| crystal | symmetry | theory | remark | calculated VBM–CBM gap [eV] |
|---|---|---|---|---|
| anti-bixbyite Be3P2 | - | HSE06 | - | 1.49 |
| ScSn2O3F | Cm | r2SCAN | - | 2.28 |
| Ag2RhSiSe5 | P-1 | r2SCAN+rVV10 | - | 0.44 |
| Co3N | P6322 | r2SCAN | - | 0.00 |
| AcBiThO6 | Imm2 | HSE06 | - | 0.86 |
| ReSi18N30H11 | P1 | HSE06 | - | 1.80 |
| InRhVO6 | P-1 | r2SCAN | - | 0.25 |
| Ba3Sm4O9 | R-3c | r2SCANh | 4f levels left out | 4.97 |